Calculated properties

AlCa3As3 [Pnma], anion: As | r2SCAN+rVV10 | ΔE_rxn for hydrolytic decomposition yielding AsH3: -1.40 eV per H₂O